DFT results

β-Si<sub>3</sub>N<sub>4</sub>(0001) surface terminated with 6.0 NH<sub>2</sub> and 6.0 NH per nm², band of the antisymmetric Si-N stretch of N bonded to Hf and three Si (mixed with the Si-N stretch of NH bonded to Hf and Si; the lower in wavenumber of 2 such; one mode per cell) at the reacting site after the step N-Hf(NH2)(NMe2)2* + NH3 → N-Hf(NH2)2(NMe2)* + HNMe2 (earlier: Hf(NMe2)4 binds at N-H and loses NMe2 as HNMe2, then NH3 replaces the grafted group's NMe2 with NH2, releasing HNMe2), simulation cell of 1.5 nm²
functional: r²SCAN+rVV10
remark: not checked against measurements; the product may have lower forms
infrared intensity (per cell, field normal to the surface): 26 km/mol

Al<sub>3</sub>Ni<sub>2</sub> (space group P-3m1), S bound to the Ni vacancy
functional: RPBE on rescaled r²SCAN geometries
remark: not checked against measurements; the lowest interstitial has a host atom off its site, which may take a high barrier to reach; in the undisturbed crystal it would dissolve less, bind to vacancies more strongly and perhaps move faster
log10 of the vacancies per host atom needed to trap half of the S (100 °C): -16.5
log10 of the vacancies per host atom needed to trap half of the S (400 °C): -9.0
log10 of the vacancies per host atom needed to trap half of the S (800 °C): -5.6

the reactant complex of the gas-phase ligand exchange IrCl3 + SiH2I2 → IrCl2I + SiH2ClI, triplet
functional: ωB97M-V//ωB97X-D3(BJ)
remark: not checked against measurements; strong spin-orbit coupling is left out
enthalpy at 298 K relative to the separated reactants: -110.2 kJ/mol

SiO<sub>2</sub> glass of ordinary density modelled by the bond-switching method, one HF molecule, at one cell's bottleneck, in a ring of 7 Si and 7 O atoms, centred 2.41 Å from the nearest atom of the undisturbed glass, closest contact H to O 1.66 Å
functional: r²SCAN on r²SCAN+rVV10 geometries
remark: not checked against measurements; the glass is a bond-switching model
barrier to permeation (highest point of the easiest path through the glass, relative to the free gas): -0.06 eV
barrier to diffusion (highest point of the easiest path through the glass, relative to the lowest site): 0.33 eV

h-boron nitride, pair made of a vacant B site and a N-on-B antisite defect, at the measured lattice, charge +1, spin 1, about C2v symmetry, nucleus: B with 3 N at 1.42 to 1.44 Å, 2.5 Å from the atom with the most spin, mean of 2 alike
functional: DD-PBE0 on HSE06 geometries
isotropic ¹¹B hyperfine coupling a: -1.35 MHz
axial ¹¹B hyperfine coupling b (A∥ = a + 2b): -0.57 MHz
quadrupole coupling eQVzz/h of ¹¹B: 3.61 MHz
net spin on the atom (in its Voronoi cell): 0.021 electrons

clean amorphous Al<sub>2</sub>O<sub>3</sub>, surface Al atom (bonded to 5 O; 2.4 Å below the adsorbate-free surface's top heavy atom) beside intact adsorbed PH3, at a coverage of 0.90/nm²
functional: r²SCAN+rVV10
remark: one small patch, and a learned potential made the glass
shortest bond length Al-O: 1.78 Å
longest bond length Al-O: 2.04 Å

CH<sub>3</sub> on CO/Rh(211) at a precoverage of 9.4 CO/nm², A = 1.07 nm²
functional: rev-vdW-DF2
remark: the layer rearranges into a higher form than its reference, and a lower one may exist
shortest bond from adsorbate C to surface Rh: 2.10 Å
longest C-H bond length within the adsorbate: 1.10 Å

GaAs(110) (clean surface), F atom (in F3S, which has no bond to the surface; bonded to S; F-S 1.57 Å; one of 2 alike) of reacted SF6 (split into F3S (with no bond to the surface) and 3 × F (on Ga)), at a coverage of 0.74/nm²
functional: r²SCAN on r²SCAN+rVV10 geometries
remark: other products may be lower; less sure, as electrons probably drifted into a level that the hole pulls down
Bader charge of F (with the core hole, counting its charge): 0.02 e
adsorbate's gain of Bader electrons with the core hole (which overstates the charge transfer): 0.38

a-HfO<sub>2</sub> with OH coverage of 6.7 nm⁻², Hf atom (in C7H12HfNO; bonded to N, O and 5 C, and to 2 O of the surface) of the adsorbed product of the step O-Hf(C5H5)(NMe2)2* + H2O → O-Hf(C5H5)(NMe2)(OH)* + HNMe2 (earlier: HfCp(NMe2)3 binds at O-H and loses NMe2 as HNMe2), at a coverage of 0.84/nm²
functional: r²SCAN ΔSCF on r²SCAN+rVV10 geometries
remark: its lab check passed, but had no case like this; one small patch, and a learned potential made the glass; its calibration, in a metal, may not carry over; the product may have lower forms; less sure for a transition metal in a compound
core-level Hf 4f7/2 binding energy (from the vacuum level of the adsorbate-free surface, calibrated to one measured line): 20.40 eV

tin interstitial in amorphous Ta<sub>3</sub>N<sub>5</sub>, charge state q = +3, lowest-energy site per supercell, averaged over supercells
functional: r2SCAN
remark: this method missed its lab check; a learned potential made the glass; charge or spin leaves the guest in some cells
distance from Sn to its nearest atom: 2.08 Å

ordered Mg<sub>0.25</sub>Zn<sub>0.75</sub>Se (space group P-43m), P on the Zn site, atomically ordered alloy
functional: DD-RSH-CAM
distance from the P atom to its nearest neighbour, Se (charge +3): 2.23 Å
displacement of the P atom from the lattice site (charge +3): 0.04 Å
distance from the P atom to its nearest neighbour, Se (charge +2): 2.35 Å
displacement of the P atom from the lattice site (charge +2): 0.01 Å
distance from the P atom to its nearest neighbour, Se (charge +1): 2.48 Å
displacement of the P atom from the lattice site (charge +1): 0.01 Å

amorphous In-Ga oxide (In:Ga = 2:1), O atom (bonded to 2 In and 2 Ga; 3.44 Å from the defect) at an O vacancy holding one H (charge -1; as H on metal; the missing O was bonded to 3 In and 1 Ga; nearest metals In at 1.9 Å, Ga at 2.1 Å, In at 2.1 Å, In at 2.6 Å and In at 3.3 Å)
functional: r2SCAN
remark: such values missed their lab check; a learned potential made the glass; the structure isn't a minimum in HSE06; it may ionize in a larger cell; metals trap two of the electrons, and in HSE06 such forms are almost never as stable as charge +1
quadrupole coupling C_Q of ¹⁷O: 4.99 MHz
field-gradient asymmetry η: 0.47

amorphous In-Ga-Zn oxide (In:Ga:Zn = 2:1:2), O atom (neighbours Ga at 1.89 Å (which has 4 O), Ga at 1.90 Å (5 O), In at 2.33 Å (6 O), In at 2.48 Å (6 O)), defect-free, quenched sample 7, 1 eV broadening, energy scale calibrated to ZnO's measured peak
functional: LAK with a full core hole on r²SCAN geometries
remark: such values missed their lab check; a learned potential made the glass
onset of the O K-edge absorption (where the cross-section reaches 0.25 Mb): 532.54 eV
centroid of the O K-edge absorption (over 528 to 548 eV): 538.31 eV
peak energy of the O K-edge absorption (1st of 3 peaks): 534.4 eV
peak energy of the O K-edge absorption (2nd of 3 peaks): 537.8 eV
peak energy of the O K-edge absorption (3rd of 3 peaks): 541.0 eV

amorphous ternary oxide containing gallium and zinc in a mole ratio of 2 to 1, O atom (bonded to 2 Ga and 2 Zn; 3.28 Å from the defect) at interstitial H (charge +1; as a hydroxyl; nearest metals Ga at 2.4 Å, Zn at 2.5 Å, Ga at 2.5 Å, Ga at 2.6 Å and Zn at 3.3 Å)
functional: r2SCAN
remark: such values missed their lab check; a learned potential made the glass
quadrupole coupling C_Q of ¹⁷O: -3.97 MHz
field-gradient asymmetry η: 0.61

4H-silicon carbide (space group P6<sub>3</sub>mc), pair made of P on the Si site and Ga on the Si site, polytype 4H, total charge Q = 0, local symmetry Cs
functional: HSE06 at r²SCAN's lattice
mean distance from P to 4 C neighbours (for the defect's P): 1.813 Å

wurtzite gallium(III) nitride (space group P6<sub>3</sub>mc), pair made of a vacant Ga site and Ge on the Ga site, net spin moment: 2 μB for charge 0, 1 μB for charge -1
functional: HISS
remark: such values missed their lab check
vertical emission energy if radiative (electron capture at charge 0): 1.43 eV
vertical photoionization energy (electron release from charge -1): 2.86 eV
vertical emission energy if radiative (hole capture at charge -1): 1.19 eV
vertical photoionization energy (hole release from charge 0): 2.63 eV

W2C (space group P-31m), interstitial Cl, most stable site, Cl next to 8 C and 6 W, Cl taken from Cl2 gas
functional: RPBE on rescaled r²SCAN geometries
remark: not checked against measurements
solution energy (without zero-point energy): 5.79 eV
solution energy (with zero-point energy from r2SCAN): 5.82 eV

a-InGaZnO (In:Ga:Zn = 2:3:1), Zn atom (bonded to 4 O; 3.27 Å from the defect) at an O vacancy (charge +2; the missing O was bonded to 2 In and 1 Ga; nearest metals In at 2.1 Å, In at 2.4 Å, Ga at 2.8 Å, Ga at 3.1 Å and Zn at 3.3 Å)
functional: r2SCAN
remark: not checked against measurements; a learned potential made the glass; includes a lasting rearrangement of the glass; without the cell's charged background, about 0.2 eV higher per unit of positive charge; with the core hole its sign may differ
initial-state Zn 1s binding-energy shift (relative to its element's mean in the defect-free film): -0.15 eV
initial-state Zn 1s binding-energy shift (relative to the same atom without the defect): -0.14 eV

amorphous ternary oxide containing indium and zinc in a mole ratio of 1 to 2, O atom (of those within 4 Å) whose 1s level changes most at an O vacancy (charge 0)
functional: LAK with a full core hole on r²SCAN geometries
remark: such values missed their lab check; a learned potential made the glass; some sites may ionize in a larger cell; some sites aren't minima in HSE06; some sites include a lasting rearrangement of the glass
scatter (1σ) of the shift of the centroid of the O K-edge absorption (over 26 sites): 0.14 eV
shift of the centroid of the O K-edge absorption (relative to the same atom without the defect, mean over the 8 sites where it's bonded to 2 In and 2 Zn): -0.02 eV
shift of the centroid of the O K-edge absorption (relative to the same atom without the defect, mean over the 3 sites where it's bonded to 1 In and 2 Zn): 0.08 eV
shift of the centroid of the O K-edge absorption (relative to the same atom without the defect, mean over the 9 sites where it's bonded to 1 In and 3 Zn): 0.00 eV

reaction Ti(CH3)2Cp2* → Ti(CH2)(CH3)Cp2* + H* on Si-terminated C54-TiSi2(111) precovered with 2.8 (Cp) per nm², A = 1.82 nm²
functional: harmonic transition-state theory on RPBE//rev-vdW-DF2
remark: the layer rearranges into a higher form than its reference, and a lower one may exist; may be too fast, as any rise to the separated fragments isn't counted; the reactant is unbound in this method, so this means little
log10 of the forward rate constant in s⁻¹ (200 °C): -5.1
log10 of the forward rate constant in s⁻¹ (300 °C): -2.3
log10 of the forward rate constant in s⁻¹ (400 °C): -0.2

an O vacancy near the interface of amorphous Al2O3 on ZnO(11-20), 2.3 Å into the amorphous Al2O3 from interface 2, at a site bonded to 3 Al, Fermi level at the VBM of ZnO, against O2 molecules
functional: r2SCAN
remark: one site in one model; not converged with the cell's size; not checked against measurements
formation energy (charge +1): 4.14 eV
formation energy (charge 0): 5.98 eV

diffusion of the Si vacancy along the coincidence interface of tetragonal MoSi2(110) with Ti(0001), heterointerface cell of 4:9 surface cells at 0.1°, Ti lattice strained to fit by 2.8% and 2.5%
functional: RPBE
remark: the same calculation in r2SCAN missed its lab check; an idealized interface
segregation energy from the same defect in bulk MoSi2 (negative if bound): -1.20 eV

amorphous ternary oxide containing indium and zinc in a mole ratio of 1 to 1, In atom (with a share of the trapped electrons; neighbours O at 2.08, 2.11, 2.45 and 2.55 Å; nearest metal Zn at 2.55 Å; 1.84 Å from the defect) at an O vacancy (charge 0; the missing O was bonded to 1 In and 2 Zn; nearest metals Zn at 1.7 Å, In at 1.8 Å, Zn at 2.3 Å, Zn at 3.4 Å and Zn at 3.5 Å)
functional: HSE06 ΔSCF on r²SCAN geometries
remark: not checked against measurements; a learned potential made the glass; the structure isn't a minimum in HSE06
core-level In 3d binding-energy shift (relative to its element's mean in the defect-free film): -0.64 eV

SiO<sub>2</sub>/Si<sub>3</sub>N<sub>4</sub>, Si atom (bonded to 2 O at 1.65 to 1.66 Å and 2 N at 1.70 to 1.71 Å; 1.6 Å from the defect's centre; 1.3 Å into the amorphous Si3N4 from the interface) at an O vacancy (charge +2; 0.2 Å into the amorphous SiO2 from the interface) in a stack
functional: HSE06
remark: one small model of the interface; the defect has rebonded away from its first site
intrinsic-atomic-orbital (IAO) charge of Si (ground state): 1.66 e

Pd<sub>2</sub>Si (palladium silicide) (space group P-62m), free-standing (10-10) slab, 1.68 nm thick,, slab of 21 atomic planes cleaved to leave Pd 0.34 Å above the underlying Si plane on each face, conduction along [0001] at 300 K
functional: r2SCAN
remark: not checked against measurements
ballistic conductance per width (Fermi level shifted by -0.2 eV): 8.62 G₀/nm
ballistic conductance per width (Fermi level shifted by -0.1 eV): 7.29 G₀/nm
ballistic conductance per width (Fermi level shifted by +0.1 eV): 7.28 G₀/nm
ballistic conductance per width (Fermi level shifted by +0.2 eV): 7.79 G₀/nm

polar Pca2₁ phase of HfO<sub>2</sub> with 12.5 cat.% La and compensating vacancies on 3.12% of O sites, biaxially strained (0%) (001) film, single Hf<sub>28</sub>La<sub>4</sub>O<sub>62</sub> SQS, coherent polarization reversal, O-crossing path through Pbcm (cation planes traversed)
functional: r²SCAN+rVV10
remark: includes an atom's hop to another site
mean travel of the anions relative to the cations: 0.814 Å
effective charge of an anion over its travel: -2.01 e

fluorinated bixbyite Y2O3(111), with 3.1 F per nm², reaction Y* + 3 F* + Si(CH3)3(OCH3)(g) → Y vacancy + YF2(OCH3)(g) + SiF(CH3)3(g) at a top Y atom (originally bonded to 3 O and 3 F), 1.94 nm² cell
functional: rev-vdW-DF2//r²SCAN+rVV10
remark: r2SCAN+rVV10 missed its lab check on which materials etch
overall reaction energy per atom removed: 7.90 eV

gaseous Pt(CO)3(PMe3)⁺, doublet, cation of: tricarbonyl(trimethylphosphine)platinum
functional: ωB97X-D3(BJ)
zero-point energy: 3.799 eV

a-InGaZnO<sub>4</sub> (cooling rate 3 K/ps), O atom (bonded to 2 In, 1 Ga and 1 Zn at 1.92 to 2.18 Å), pristine, quenched model 6
functional: r2SCAN
remark: such values missed their lab check; a learned potential made the glass
quadrupole coupling C_Q of ¹⁷O: 1.79 MHz
field-gradient asymmetry η: 0.51

amorphous ternary oxide containing gallium and zinc in a mole ratio of 1 to 2, O atom (bonded to 2 Ga and 1 Zn; to 2 Ga and 2 Zn without the defect; 3.07 Å from the defect) at an O vacancy (charge 0; the missing O was bonded to 4 Zn; nearest metals Zn at 1.4 Å, Zn at 1.4 Å, Zn at 1.7 Å, Zn at 3.1 Å and Zn at 3.4 Å)
functional: LAK on r²SCAN geometries
remark: such values missed their lab check; a learned potential made the glass
quadrupole coupling C_Q of ¹⁷O: 3.59 MHz

NbOI₂-type ZrOI₂ monolayer, nonpolar reference, fully relaxed
functional: r2SCAN
remark: not checked against measurements; it has no polar well
energy relative to the polar form: 0.0 meV per 8-atom cell

amorphous ternary oxide containing indium and gallium in a mole ratio of 1 to 2, H atom (neighbours Ga at 1.54 Å (which has 4 O), In at 2.12 Å (4 O); nearest O at 2.13 and 2.60 Å) at an O vacancy with two H 3.5 and 4.1 Å away (charge 0; as two H on metals; the missing O was bonded to 1 In and 2 Ga; the metals nearest to the vacant site are Ga at 2.0 Å, In at 2.0 Å, Ga at 2.3 Å, In at 3.0 Å and In at 3.5 Å)
functional: LAK on r²SCAN geometries
remark: such values missed their lab check, which had only other elements; a learned potential made the glass
quadrupole coupling C_Q of ²H: 0.087 MHz
field-gradient asymmetry η: 0.17